Formula; Case; Theory; Remark; Initial-state O 1s core-level shift (CLS) from the mean O binding energy in the defect-free film [eV]; Defect-induced initial-state shift in the O 1s binding energy of the same atom [eV]
amorphous InGaZnO4 with a low mass density of 5.24 g cm⁻³; "O atom (bonded to 1 In, 1 Ga and 1 Zn; to 1 In, 1 Ga and 2 Zn without the defect; 2.16 Å from the defect) at an O vacancy (charge 0; the missing O was bonded to 2 In and 1 Ga; nearest metals In at 1.7 Å, In at 1.8 Å, Ga at 2.2 Å, Ga at 2.9 Å and In at 3.4 Å)"; DFT (r2SCAN); "not checked against measurements; a learned potential made the glass; with the core hole its sign may differ"; -0.47; -0.48